Computed values

compound, system, method, remark, ¹⁷O quadrupolar coupling constant C_Q [MHz], quadrupole asymmetry parameter η
low-density amorphous InGaZnO₄ (4.75 g/cm³), "O atom (bonded to 1 In, 1 Ga and 1 Zn; to 3 In and 1 Zn without the defect; 3.37 Å from the defect) at interstitial H (charge -1; as a hydroxyl; nearest metals Zn at 2.3 Å, In at 2.6 Å, In at 2.7 Å, In at 2.8 Å and Ga at 2.9 Å)", r2SCAN, "such values missed their lab check; a learned potential made the glass; metals trap two of the electrons, and in HSE06 such forms are almost never as stable as charge +1; includes a lasting rearrangement of the glass", -5.17, 0.71